DFT-LDA run on NaCl-type hafnium(IV) carbide, strained +3% in shear between [001] and [110] finished: density of states within about 0.2 eV of the Fermi level = 0.144 states/eV per atom, Drude plasma energy (mean over directions) = 3.563 eV, resistivity times mean free path, ρλ (mean over directions) = 27.51 10⁻¹⁶ Ω m², energy relative to the unstrained cell = 6.019 meV/atom, shear stress = 5.345 GPa
WC run on TiMoC (space group R3m), on the lattice of WMoC finished: density of states within about 0.2 eV of the Fermi level = 0.720 states/eV per atom, mean Fermi velocity = 2.605 10⁵ m/s